Formula & Space group & System & Functional & Result & measured \\
\hline
CaFeCoB2 & I-4m2 & - & r2SCAN & B$_0$ 103 GPa & - \\
Cs5AsP4S12 & P42/m & - & r²SCAN+rVV10 & band gap pressure coefficient -91.4 meV/GPa; calculated hydrostatic deformation potential of the gap (dE_g/dlnV) 1.26 eV; calculated rate of change of the minimum vertical gap with the natural logarithm of volume 1.46 eV; bulk modulus B 13.7 GPa & - \\
K$_6$SnF$_{12}$ & R$\bar{3}$ & - & r2SCAN & 2p orbital population per F atom (occupied states) 5.6; occupied F 2p band centre relative to E$_F$ -2.40 eV & - \\
Ni$_2$Cu$_3$ & R$\bar{3}$m & - & r2SCAN & hyperbolic bandwidth 0.00 eV; average interband dielectric loss factor ε″ over the 800–2500 nm band 37 & - \\
SrZnHf$_2$N$_4$ & Cmcm & - & HSE06 & calculated band gap 1.58 eV & - \\
Ba$_8$Sn$_2$Ge & C2/m & - & r2SCAN & density of states at the Fermi level with spin-orbit coupling 0.40 per eV per atom & - \\
Na$_5$CaH$_7$ & Cmcm & - & HSE06 & calculated direct gap E$_g$^dir 4.37 eV; calculated energy gap including spin-orbit interaction 4.19 eV & - \\
C$_7$H$_8$Cl$_3$N & P2$_1$/c & - & r²SCAN+rVV10 & E$_f$ -0.21 eV/atom & - \\
Cu$_2$Au$_2$Zn$_3$ & R$\bar{3}$m & - & r2SCAN & plasma energy 8.76 eV; v$_F$,rms 13.1 ×10⁵ m/s; product of resistivity and mean free path 8.45 ×10⁻¹⁶ Ω m²; plasma frequency along the direction where it is lowest 8.47 eV; highest plasma frequency ω$_p$ in any direction 8.91 eV; resistivity × MFP along the best axis 8.09 ×10⁻¹⁶ Ω m² & - \\
CdTcO$_4$Br & C2/m & - & r2SCAN & atomic volume 21.2 Å³/atom & - \\
Sc$_3$Ir$_2$Zn & Cmmm & Mössbauer hyperfine parameters of 193Ir & r2SCAN & Ir isomer shift relative to Ir metal 1.48 mm/s & - \\
TiVO$_4$ & C2/m & - & r²SCAN+U & average Bader charge of Ti 2.40 e; average Bader charge of V 2.21 e; average Bader charge of O -1.15 e & - \\
CsGdFeO$_3$ & P2$_1$/m & - & r²SCAN+U & average Bader volume per Cs atom 35.2 Å³; average Bader volume per Gd atom 15.1 Å³; average Bader volume per Fe atom 11.1 Å³; average Bader volume per O atom 17.2 Å³ & - \\
Kurrol's salt (sodium metaphosphate) & P2$_1$/c & - & r²SCAN shifted to the HSE06 gap & long-wavelength refractive index 1.52; electronic part of the relative permittivity (ε$_{el}$) 2.31; refractive index at 589 nm 1.53; optical birefringence (λ → ∞) 0.004; Δn at 589 nm 0.005; ν$_d$ 81 & NaPO3 (phase not stated): refractive index 1.478 (at 589 nm, soluble form, single index listed) \\
ScNi2Al2 & P4/nmm & - & r2SCAN & hyperbolic bandwidth 0.00 eV; average interband dielectric loss factor ε″ over the 800–2500 nm band 43 & - \\
spinel MgRh$_2$O$_4$ & - & - & r²SCAN + spin-orbit coupling & band gap E$_g$ including spin-orbit coupling (r2SCAN) 1.59 eV & - \\
La$_4$GaSi$_3$ & Pmm2 & - & r2SCAN & La 5d contribution to N(E$_F$) in states per eV per La atom 0.66; La 4f contribution to N(E$_F$) in states per eV per La atom 0.069; Ga 4s contribution to N(E$_F$) in states per eV per Ga atom 0.015; Ga 4p contribution to N(E$_F$) in states per eV per Ga atom 0.26; Si 3p contribution to N(E$_F$) in states per eV per Si atom 0.16 & - \\
Zr$_3$Rh$_2$PdZn$_3$ & P$\bar{6}$2m & - & r2SCAN & Zr 4d contribution to N(E$_F$) in states per eV per Zr atom 1.07; Rh 4d contribution to N(E$_F$) in states per eV per Rh atom 0.32; Pd 4d contribution to N(E$_F$) in states per eV per Pd atom 0.14; Zn 3d contribution to N(E$_F$) in states per eV per Zn atom 0.011 & - \\
Hf$_2$CuGe$_2$ & C2/m & - & r2SCAN & plasma energy 3.45 eV; v$_F$,rms 4.49 ×10⁵ m/s; product of resistivity and mean free path 19.5 ×10⁻¹⁶ Ω m²; plasma frequency along the direction where it is lowest 3.12 eV; highest plasma frequency ω$_p$ in any direction 3.89 eV; resistivity × MFP along the best axis 16.4 ×10⁻¹⁶ Ω m² & - \\
Ta$_5$VW$_6$ & Immm & - & r2SCAN & average Bader volume per Ta atom 14.6 Å³; average Bader volume per V atom 10.6 Å³; average Bader volume per W atom 18.9 Å³ & - \\
Pd$_3$Au$_2$In$_2$ & C2/m & - & r2SCAN & imaginary part of the interband dielectric function at 3 eV 9.8; imaginary part of the interband dielectric function at 5 eV 6.1 & - \\
Ge$_2$TeI$_2$ & R$\bar{3}$m & - & r²SCAN+rVV10 & E$_{hull}$ 34 meV per atom; energy of cohesion 2.88 eV/atom; density ρ 5.51 g/cm3; formation energy per atom including spin-orbit coupling -0.167 eV/atom & - \\
Ta$_5$CrMn$_4$ & P4/mmm & - & r2SCAN & average interband dielectric loss factor ε″ over the 800–2500 nm band 20 & - \\
lanthanum(III) sulfide & Pnma & - & r²SCAN+rVV10 & E$_{hull}$ 6 meV per atom; energy of cohesion 6.07 eV/atom; density ρ 4.96 g/cm3 & density 4.9 g/cm³ (α, pycnometry); La2S3 (phase not stated): cohesive energy 6.04 eV per atom (heats of formation) \\